DFT results

We ran PET-MAD-S 1.6+D3(BJ) (machine-learned potential) on Mo3S4Se2 (Cm, No. 8) (pressure: 6 GPa) and found that its volume is 16.9 Å³/atom.